Computed values

According to PBEsol+DMFT, MnNi7 intermetallic (Fm-3m) has a largest lasting moment of a d shell in the paramagnet of 3.570 μB and a largest instantaneous moment of a d shell of 3.718 μB.